DFT-r2SCAN predicts that In diffusion along the Σ5 (310)[001] symmetric tilt grain boundary in fcc Rh (remark: this method missed its lab check; may depend on the cell's width) has a Q ∥ [001] (incl. any defect formation) of 1.98 eV, a Q ∥ [1-30] (incl. any defect formation) of 2.20 eV, a change in diffusion activation energy from bulk to boundary (direction of lowest activation energy) of -1.45 eV and a ΔQ + E$_{seg}$ for the direction of lowest activation energy, with ΔQ = Q$_{gb}$ − Q$_{bulk}$ of -2.13 eV.
RPBE predicts that Mg impurity diffusion in bulk bcc-Mo (remark: the same calculation in r2SCAN missed its lab check) has a diffusion activation energy Q, including any defect formation of 3.86 eV.